First-principles data

| Compound | Symmetry | System | Functional | Remark | Result | experiment |
|---|---|---|---|---|---|---|
| MnHgSeTe | P3m1 | - | PBEsol | not the ground state | total magnetic moment per atom 1.23 μB/atom | - |
| NaLa2NbO6 | R3 | - | PBEsol | - | electron effective mass m* 2.44 m_0 | - |
| Ba2SrPbSe4 | P2/m | +2.25% biaxial strain in the (001) plane | evGW0@r²SCAN | - | calculated lowest direct bandgap 3.170 eV | - |
| Nb2AsP | R3m | - | r²SCAN | - | atomic volume 17.1 A^3/atom | - |
| LaCu2Ga3 | P6/mmm | - | TM | - | DOS near E_F (about ±0.2 eV) 0.291 states/eV per atom | - |
| PtCd2 | Fm-3m | - | LDA | - | ΔH_f -0.13 eV atom⁻¹ | - |
| Ag2SnCdCl6 | R3 | - | PBEsol | - | directional harmonic mean hole mass ⟨1/m_h*⟩⁻¹ 1.375 m_0; G_H 7.13 GPa; E_Hill 20.31 GPa; elastic constant C11 56.05 GPa; elastic constant C12 40.66 GPa | - |
| hexagonal CdS | - | +2% uniaxial strain along [11-20], other dimensions held | r²SCAN | - | strain-induced change in total energy 2.180 meV/atom; tension-positive uniaxial stress 1.655 GPa | - |
| CsRbPb2I6 | Pmn21 | - | LDA | - | ΔH_f -1.32 eV atom⁻¹ | - |
| AlTlBi2 | I-42d | - | PBEsol | - | DOS near E_F (about ±0.2 eV) 0.112 states/eV per atom; G_H 14.26 GPa; E_Hill 37.82 GPa; elastic constant C11 48.64 GPa; elastic constant C12 29.43 GPa; elastic constant C13 30.15 GPa | - |
| BaMg2As2 | Fddd | - | r²SCAN | - | atomic volume 27.4 A^3/atom | - |
| Ag2MnInO4 | C2/m | - | HISS | - | atomic volume 13.4 A^3/atom | - |
| dhcp Pd | - | -0.8% uniaxial strain along [11-20] | MEAM (force field) | without LO-TO splitting | highest phonon wavenumber at q = 0 (without LO–TO splitting) 194 cm⁻¹ | - |
| CaSe | R3m | on the lattice of SrSe | HSE06 | - | calculated energy band gap 3.05 eV | unstrained CaSe (NaCl type, Fm-3m): band gap = 3.85 eV (single crystal, 2 K, indirect, X conduction band to Gamma valence band) |
| CaY2SnO6 | R3 | +1.5% biaxial strain in the (10-10) plane | r²SCAN | - | atomic volume 14.1 A^3/atom | - |
| HgCd3S3Te | R3m | - | SevenNet-l3i5 (machine-learned potential) | - | B_0 46 GPa | - |